At the B3LYP-D4/C-PCM level, aqueous Si(NH2)3-NHBH2 (before any attack on the bond shown by the dash) shows a Si-N bond distance (bond to the leaving group) of 1.760 Å.

At the B3LYP-D4/C-PCM level, the second transition state in the aqueous cleavage of the Si-N bond of Si(NH2)3-NH2 (a cluster model of silicon nitride) by water (helped by acetic acid) (3 further explicit waters, etchant at 1 mol/L, associative path; at this point: H transfer) shows a Si-N bond distance (bond to the leaving group) of 2.029 Å and an imaginary frequency magnitude of 738 1/cm.

According to ωB97X-D3(BJ), the transition state of the gas-phase reaction Hf(N(CH3)2)3Cp + SiH(NH2)3 → HfH(N(CH3)2)2Cp + Si(NH2)3(N(CH3)2) (singlet path, step 2 of 2; second reactant: a molecular model of a hydride on nitride; surface modeled: silicon nitride) has a r_Si–N (bond formed during the reaction) of 2.67 Å and a Mayer bond order for the silicon–nitrogen bond established in the course of the reaction of 0.11.

According to B3LYP-D4/C-PCM, aqueous Si(NH2)2(OH)-N(SiH3)2 (before any attack on the bond shown by the dash) has a Si-N bond distance (bond to the leaving group) of 1.739 Å.